r2SCAN+rVV10 predicts that N2H4 adsorbed on the clean MgO(100) surface (molecular adsorbate, areal density 0.71 nm⁻²) has a deformation energy of the surface of 0.16 eV, a deformation energy of the adsorbate of 0.02 eV, an interaction energy of the deformed adsorbate and surface of -1.11 eV, a nonlocal dispersion term of the adsorption energy of -0.18 eV, a zero-point energy change on adsorption of 0.08 eV and a highest harmonic wavenumber of the adsorbate of 3523 cm-1.

rev-vdW-DF2//r2SCAN+rVV10 gives the reaction O-H* + Ru(EtCp)(dmpd) → O-Ru(EtCp)* + Hdmpd (Ru(EtCp)(dmpd) = (2,4-dimethylpentadienyl)(ethylcyclopentadienyl)ruthenium) on SiOCH model surface of methylated a-SiO2 (2.8 Si-CH3/nm², 1.4 OH/nm²) (supercell area of 1.45 nm²) (remark: r2SCAN+rVV10 missed its lab check on barriers; one patch of a glass that a learned potential made; the saddle may be that of another motion; the slab may have a lower form) an activation barrier (from the adsorbed state) of 1.31 eV and a transition-state energy (relative to the separated reactants) of 0.48 eV.

r²SCAN predicts that one added water molecule (whole or as two hydroxyls) in amorphous In-Zn oxide (In:Zn = 1:2) (at a site beside a void where it rests at charge 0 as two hydroxyls, with O bonded to Zn at 1.99 Å, In at 2.18 Å, In at 2.36 Å, and O bonded to In at 2.20 Å, In at 2.21 Å, Zn at 2.46 Å) (remark: a learned potential made the glass; not checked against measurements, and a related check on crystals missed; one site in one model) has an energy as two hydroxyls less that as the whole molecule of -0.93 eV.

r2SCAN+rVV10 gives rock-salt MgO with 4 Sr for Mg in 16 formula units (one quasi-random cell, stress-free) (remark: not checked against measurements) an energy relative to 0.75 rock-salt MgO + 0.25 rock-salt SrO of 431.6 meV per formula unit.

RPBE + Boltzmann transport gives Au2TiAl (Fm-3m, No. 225) (remark: the same calculation in r2SCAN missed its lab check; the phonons aren't converged; the lattice has imaginary phonons at 295 K in one or more functionals; the mean free path is too short for Boltzmann transport to be reliable) a phonon-limited resistivity at 295 K of 51.5 μΩ cm, a phonon-limited resistivity at 373 K of 65.0 μΩ cm and a phonon-limited resistivity at 673 K of 114 μΩ cm.

scalar-relativistic r2SCAN gives an isolated system of one neutral aluminum atom and one neutral iron atom (zero of energy at infinitely separated atoms, lowest electronic state obtained) (remark: not checked against measurements) an interaction energy (1.6 Å apart) of 2.873 eV, an interaction energy (1.8 Å apart) of 0.159 eV, an interaction energy (2 Å apart) of -1.183 eV and an interaction energy (2.2 Å apart) of -1.827 eV.

r2SCAN+rVV10 predicts that a surface O atom (bonded to 3 Zr; 1.8 Å below the surface's top heavy atom; one of 4 alike) of fluorinated (001)-oriented m-ZrO2 slab with 7.5 bridge-bonded F atoms per nm² has a shortest bond length O-Zr of 2.05 Å and a longest bond length O-Zr of 2.23 Å.

r2SCAN+rVV10 gives a (100)-oriented freestanding β-Ga2O3 (C2/m) film 6 cation layers thick (indices based on a 12.2 × 3.0 × 5.8 Å unit cell, 2×1 supercell, coverage of 4 H2O per 35 Å² on each side) (remark: not checked against measurements) a mean bond length of O bound to 3 cations (at the surface) of 1.92 Å, a mean Bader charge of O bound to 3 cations (at the surface) of -1.30 e, a mean bond length of OH bound to 1 cation (at the surface) of 1.94 Å, a mean Bader charge of OH bound to 1 cation (at the surface) of -0.68 e, a mean bond length of OH bound to 3 cations (at the surface) of 2.14 Å and a mean Bader charge of OH bound to 3 cations (at the surface) of -0.66 e.

PBE0-D3(BJ)//ωB97X-D3(BJ) predicts that the reaction RhF(CO)3(g) + e⁻ → Rh(CO)3(g) + F⁻(g) (remark: not checked against measurements) has a thermochemical threshold energy at 0 K of 0.92 eV.

CCSD(T)//ωB97X-D3(BJ) predicts that the gas-phase dissociative ionization e⁻ + InH(OEt) → In(OEt) + H⁺ + 2 e⁻ (remark: not checked against measurements) has a thermochemical threshold energy at 0 K of 14.42 eV.

PBE0-D3(BJ)/SMD//B3LYP-D4 gives the aqueous cleavage of the Si-C bond of Si(OH)3-CH2SiH3 (a cluster model of SiC or SiCO) by two HF (associative mechanism, 3 additional explicit waters, preformed etchant complex at 1 mol/L) (remark: this method missed its lab check; the change with temperature is unreliable) a log10 of the Eyring rate per bond in s⁻¹ (80 °C, 1 mol/L of preassociated etchant) of -13.0.

rev-vdW-DF2 predicts that CH3CHCH adsorbed on the TiSi2 (131) facet terminated by silicon and titanium (C54 structure, a axis shortest, c axis longest) has a shortest bond from adsorbate C to surface Si of 1.87 Å, a shortest bond from adsorbate C to surface Ti of 2.23 Å, a shortest bond from adsorbate H to surface Ti of 2.00 Å, a longest C-H bond length within the adsorbate of 1.16 Å and a longest C-C bond length within the adsorbate of 1.48 Å.

harmonic transition-state theory on rev-vdW-DF2 gives the surface reaction TaI5(ads) + AlCl3(ads) → AlCl3I(ads) + TaI4(ads) on Al-terminated Al3Ta(110) (remark: this method missed its lab check on barriers; close to its periodic image, so may depend on the cell's size; further bonds break past the saddle) a log10 of the forward rate constant in s⁻¹ (200 °C, per site at unit coverages) of 6.2, a log10 of the forward rate constant in s⁻¹ (300 °C, per site at unit coverages) of 7.2, a log10 of the forward rate constant in s⁻¹ (400 °C, per site at unit coverages) of 7.9 and a log10 of the backward rate constant in s⁻¹ (300 °C, per site at unit coverages) of 3.4.

r²SCAN predicts that an O atom (bonded to 1 In, 1 Ga and 1 Zn; 3.00 Å from the defect) at an O vacancy holding one H (charge +1; as H on metal; the missing O was bonded to 2 Ga and 1 Zn; nearest metals Ga at 2.0 Å, Ga at 2.0 Å, Zn at 2.9 Å, Ga at 3.2 Å and Ga at 3.3 Å) in non-crystalline In–Ga–Zn oxide with [In]:[Ga]:[Zn] = 1:3:2 (remark: not checked against measurements; a learned potential made the glass; without the cell's charged background, about 0.2 eV higher per unit of positive charge; with the core hole its sign may differ) has an initial-state O 1s binding-energy shift (relative to its element's mean in the defect-free film) of -0.32 eV and an initial-state O 1s binding-energy shift (relative to the same atom without the defect) of -0.26 eV.

optB88-vdW//rev-vdW-DF2 predicts that Ru(CH2CHCHCH2)(a) → Ru(a) + CH2CHCHCH2(a) on the (10-11) face of ruthenium (remark: this method puts whole depositions too far uphill) has a reaction energy (each species adsorbed separately) of -0.04 eV.

PBEsol at r2SCAN's lattice predicts that a defect pair of a Li substitutional on Zn and a N substitutional on O (Li_Zn–N_O) in zincite (ZnO) (charge -1, C3v symmetry, local vibrational mode: the 2nd highest of 4, 2-fold degenerate, in a phonon gap) (remark: its lab check passed, but had no case like this) has a harmonic wavenumber of 329 cm-1.

r2SCAN+rVV10 predicts that a Br atom (bonded to H, and to Ni of the surface) of intact adsorbed HBr on NiSi(010) (clean surface, Pnma indexing, b = shortest axis) (adsorption density 0.89 nm⁻²) (remark: the thin slab distorts; the surface is metastable, as it has a lower form; at best metastable, as a reacted form is lower) has a bond length Br-H of 1.43 Å, a bond length Br-Ni (to the surface) of 2.58 Å and a height above the adsorbate-free surface's top heavy atom of 2.6 Å.

LAK on r2SCAN geometries gives a Ga atom (bonded to 4 O; 3.70 Å from the defect) at an O vacancy (charge 0; the missing O was bonded to 2 Ga and 2 Zn; nearest metals Ga at 1.4 Å, Ga at 1.6 Å, Zn at 2.1 Å, Zn at 2.6 Å and Ga at 3.4 Å) in amorphous Ga-Zn mixed oxide with a molar Ga-to-Zn ratio of 2:1 (remark: such values missed their lab check; a learned potential made the glass) a quadrupole coupling C_Q of ⁷¹Ga of 30.1 MHz.

PBE0-D3(BJ) predicts that the gas-phase reaction BMe2(OiPr) → BHMe2 + Me2CO (remark: not checked against measurements) has a reaction enthalpy at 298 K of 195.7 kJ/mol and a reaction entropy at 298 K and 1 bar of 183 J/(mol K).

RPBE//r2SCAN+rVV10 predicts that the etch step (*Ge)SiF3 + *Ge-F → *Ge + *Ge + SiF4(g) (SiF4 leaving, with a neighbour's F; once the site has reacted with 2 F2; Ge in place of two of the site's Si neighbours) on Si(100)-(2×1), with one F on each dimer atom (1.18 nm² cell) (remark: r2SCAN+rVV10 missed its lab check on barriers) has an activation barrier of 0.42 eV and a reverse barrier (from the adsorbed products) of 1.63 eV.

r2SCAN+rVV10 gives ZrO2 doped with 12.5% Nb (cation-site basis) in the polar orthorhombic Pca2_1 phase, with 3.12% cation vacancies (cation-site basis) as charge compensation (fully relaxed, single Zr27Nb4O64 SQS) a mean static permittivity (at fixed strain) of 27.5, a static permittivity along the long axis a (at fixed strain) of 23.1, a static permittivity along b (at fixed strain) of 27.8 and a static permittivity along the polar axis c (at fixed strain) of 31.7.

r²SCAN gives the 180° domain wall on (010) in polar orthorhombic (Pca21) HfO2 (with the tetragonal pattern kept and the polar layers in register, strained across the polar axis by 0% along a and +3% along b) (remark: not checked against measurements) a wall energy of 274.5 mJ/m², a barrier for the whole wall to move one step (with oxygen staying in its cation tetrahedron) of 141.1 mJ/m² and a change in polarization across the wall (with oxygen staying in its cation tetrahedron) of 95.7 μC/cm².

r²SCAN predicts that In/Nb co-substituted Pca2₁ ZrO2 (In on 6.25% of cation sites, Nb on 6.25% of cation sites) (mechanically free, single Zr28In2Nb2O64 SQS, monodomain, long axis as 1, polarization as 3, sign of P taken from the fluorite reference) (remark: not checked against measurements) has a piezoelectric constant d33 of -1.9 pm/V, a piezoelectric constant d31 of -6.2 pm/V, a piezoelectric constant d32 of -2.6 pm/V, a piezoelectric constant d15 of -4.6 pm/V, a piezoelectric constant d24 of 9.0 pm/V and a piezoelectric constant d33,f of a clamped film (along c) of -4.29 pm/V.

r2SCAN-D4//ωB97X-D3(BJ) gives the gas-phase dissociative electron attachment e⁻ + WO2(OMe) → WO2⁻ + OCH3 (remark: not checked against measurements) a thermochemical threshold energy at 0 K of 2.73 eV.

PBE0-D3(BJ)//ωB97X-D3(BJ) predicts that the gas-phase dissociation V(O)Me3 → VMe3 + O (remark: not checked against measurements) has a bond dissociation energy at 0 K of 6.32 eV.

r²SCAN predicts that an added hydrogen atom in amorphous WN (in one cell, at the highest saddle of the easiest endless path, with nearby atoms N 1.27, N 1.33, W 2.01, W 2.25, W 2.52 Å away, without zero-point energy) (remark: not checked against measurements; for H in metallic glasses such barriers are mostly above the measured ones; a learned potential made the glass) has an activation energy of permeation (per atom, from H2 gas) of 1.29 eV and an activation energy of diffusion of 1.67 eV.

RPBE on rescaled r2SCAN geometries gives a free-standing 1.84 nm thick (111) film of CoSi2 (Fm-3m) (18 atomic layers, both faces Si-terminated and cut 0.77 Å above the next Co layer, with 8.2 N atoms/nm² adsorbed in an ordered layer on the top face, 300 K, current along [1-21]) (remark: not checked against measurements) a ballistic conductance per width (Fermi level shifted by -0.2 eV) of 16.3 G₀/nm, a ballistic conductance per width (Fermi level shifted by -0.1 eV) of 15.2 G₀/nm, a ballistic conductance per width (Fermi level shifted by +0.1 eV) of 14.5 G₀/nm and a ballistic conductance per width (Fermi level shifted by +0.2 eV) of 13.4 G₀/nm.

ωB97M-V//PBE0-D3(BJ) predicts that the gas-phase reaction NbF5 → NbF4 + F (remark: not checked against measurements) has a bond dissociation enthalpy at 298 K of 509.4 kJ/mol, a Gibbs energy of reaction at 298 K and 1 bar of 464 kJ/mol, a Gibbs energy of reaction at 500 K and 1 bar of 433 kJ/mol and a Gibbs energy of reaction at 700 K and 1 bar of 402 kJ/mol.

optB88-vdW//rev-vdW-DF2 gives CH adsorbed on the Ir(111) surface precovered with 15.5 × 10^14 Zn atoms/cm² (A = 1.03 nm²) (remark: the same calculation in rev-vdW-DF2 missed its lab check on clean surfaces) a formation energy (against CH4(g) and H2(g)) of 2.75 eV and a change in adsorption energy from the clean surface (positive if weaker) of 2.27 eV.

DD-PBE0 on HSE06 geometries gives Y on In's site in bixbyite In2O3 (Ia-3) (charge +1, spin 1/2, on the In site with 6 O at a mean 2.19 Å, about C2 symmetry, nucleus: In with 6 O at 2.12 to 2.23 Å, 4.96 Å from the atom with the most spin, mean of 2 alike) (remark: the isotropic part lacks core polarization) an isotropic ¹¹⁵In hyperfine coupling a of -14.7 MHz and an axial ¹¹⁵In hyperfine coupling b (A∥ = a + 2b) of 0.51 MHz.

r²SCAN predicts that the (101)[010] symmetric tilt grain boundary in θ-CuAl2 (remark: not checked against measurements) has a work of cleaving the perfect crystal on the boundary's planes of 2.44 J/m².

ωB97X-D3(BJ) predicts that the gas-phase reaction RuO4 + SiCl(OSiH3)3 → RuO3(OSi(OSiH3)3)Cl (second reactant: a molecular model of a chloride; surface modeled: silica) (remark: a species has a lower, rearranged form) has a Hirshfeld charge on the Ru in the product of 1.03 e and a Hirshfeld charge on the Si at the reaction site in the product of 0.58 e.